First-principles data

[LAK on r2SCAN geometries] InGaZnO₄ in a low-density amorphous state at 4.75 g/cm³, O atom (bonded to 1 In, 1 Ga and 1 Zn; 3.46 Å from the defect) at an O vacancy holding two H (charge +2; as one H on metal and a hydroxyl; the missing O was bonded to 1 In and 3 Zn; nearest metals Zn at 1.9 Å, In at 1.9 Å, Zn at 2.0 Å, Zn at 3.1 Å and Zn at 3.2 Å) (remark: such values missed their lab check; a learned potential made the glass): ¹⁷O quadrupole coupling C_Q (eQV_zz/h) = 4.76 MHz